water attack with Si–N bond rupture, facilitated by H3PO4 in aqueous solution, on Si(NH2)-NH at a corner of the Si4(NH)6 cage (a silicon nitride cluster with H on all other corners), 3 further explicit waters, etchant at 1 mol/L, associative path
functional: LC-ωPBE-D3(BJ)/SMD//B3LYP-D4
remark: this method missed its lab check; the change with temperature is unreliable; ωB97M-V's Si-N barriers are far below those from measured etch rates
log10 of the pseudo-first-order Eyring rate constant per bond in s⁻¹ at 80 °C and 1 mol/L etchant: 10.5
log10 of the pseudo-first-order Eyring rate constant per bond in s⁻¹ at 160 °C and 1 mol/L etchant: 9.6

layered hexagonal AlN alloyed with Mg and Zr (16.7% and 16.7% of the cation sublattice, respectively), flat layers imposed, stress-free, one quasi-random Al32Mg8Zr8N48 cell
functional: r²SCAN+rVV10
remark: not checked against measurements
a lattice parameter: 3.415 Å
c-axis length: 4.305 Å

[Co(C6H5O3)(H2O)4]+ in water, octahedral, quartet, ligand bound by 1 carbonyl O and 1 phenolic O; ligand, in any protonation state: maltolate
functional: B3LYP-D4/C-PCM with no outer waters
harmonic wavenumber of the highest-frequency mode: 3830 cm-1

wurtzite AlN with Mg on 8.33% of the cation sites and Ti on 8.33% of the cation sites, (0001) film at +3% biaxial strain, one quasi-random Al40Mg4Ti4N48 cell
functional: DFT (LDA)
remark: the same calculation in r2SCAN+rVV10 missed its lab check
electromechanical coupling coefficient k_t²: 28.5 %

gas-phase reaction Ba(hfac)2 → Ba(hfac) + hfac, hfac: hexafluoroacetylacetonato
functional: PBE0-D3(BJ)
length of the Ba-O bond to the dissociating ligand before dissociation: 2.558 Å
total Mayer-Wiberg bond order to the leaving ligand: 0.23
net Bader charge on the leaving group in the reactant: -0.87 e
De to unrelaxed fragments: 556 kJ/mol

amorphous InGaZnO4 surface with OH at an areal density of 6.9 nm⁻², N atom (bonded to 2 C and Hf; one of 2 alike) of intact adsorbed HfCp(NMe2)3, coverage 0.86 per nm²
functional: HSE06 ΔSCF on r²SCAN+rVV10 geometries
remark: not checked against measurements; one small patch, and a learned potential made the glass; the surface is metastable, as it has a lower form
N 1s CLS (reference: N bonded to 2 C and 1 Hf in CpHf(NMe2)3 gas): -0.08 eV

alpha-quartz SiO2 in #154, P–vacancy complex (P_Si–V_O), charge 0, spin 1/2, about C1 symmetry, nucleus: O with 2 Si at 1.61 to 1.64 Å, 1.64 Å from the atom with the most spin, the higher in isotropic coupling's size of 2 such
functional: DD-PBE0 on HSE06 geometries
isotropic hyperfine parameter a for ¹⁷O: -50.1 MHz
anisotropic part b of the ¹⁷O hyperfine interaction (A∥ = a_iso + 2b): -12.7 MHz
e²qQ/h for ¹⁷O: -4.71 MHz
net unpaired spin inside the atomic Voronoi polyhedron: 0.075 electrons

bcc-Mo Σ11[1-10](332) STGB with C impurities, 1.07 solute atoms per nm²
functional: DFT-r2SCAN
remark: this method missed its lab check
impurity segregation energy at its preferred segregation site, relative to its preferred site in bulk molybdenum (negative if bound): -2.14 eV